Computed values

- KMgAs (space group P63mc), (11-20) surface, 8.9 Å film: HSE06@PBE CBM depth below vacuum 1.9 eV